Simulation summary

Q: What does r2SCAN+rVV10 give for Ti4CuAl3 (space group P4/mmm, No. 123) (remark: doubtful: it includes the strain energy of another functional's geometry)?
A: The formation enthalpy is -0.36 eV per atom.

Task: estimate the PBEsol result for ordered Ta0.5Nb0.5WC (space group P3m1, No. 156).
Answer: formation enthalpy -0.38 eV per atom

Task: estimate the PBEsol result for ordered Au2Sn0.5Si0.5Bi2 (space group Pm, No. 6).
Answer: formation enthalpy 0.02 eV per atom

Q: What does PBEsol give for TiNb2Si6 (space group C222, No. 21)?
A: The formation enthalpy is -0.67 eV per atom.

Task: estimate the MACE-MPA-0+D3(BJ) (machine-learned potential) result for Ga2SeS4 (space group C2/m, No. 12).
Answer: formation enthalpy -0.51 eV per atom

Task: estimate the PBEsol result for TiIr2In (space group P4/mmm, No. 123).
Answer: formation enthalpy -0.46 eV per atom

Task: estimate the HSE06 result for CuInAu2Sn2 (space group R3m, No. 160).
Answer: formation enthalpy -0.11 eV per atom

Q: What does PET-MAD-S 1.6 (machine-learned potential) give for ordered Hg0.4Zn0.6S0.2Te0.8 (space group R3m, No. 160)?
A: The formation enthalpy is -0.44 eV per atom.